[revPBE0] Mn2 Pb3 Se2 Te3 (R3m) (remark: not the ground state): maximum local spin moment = 4.758 μB
[DSH+SOC] Na2LiSbS4 (P-42m): calculated smallest valence-to-conduction band gap at the same k-point = 6.243 eV
[PBEsol+DMFT] Ge1 Mn1 Sr1 (P4/nmm): largest local d moment surviving at long times in the paramagnet = 2.572 μB, max. instantaneous d moment = 3.005 μB
[HISS] Al2 In1 Rh1 (I-4m2): calculated VBM–CBM gap = 0.00 eV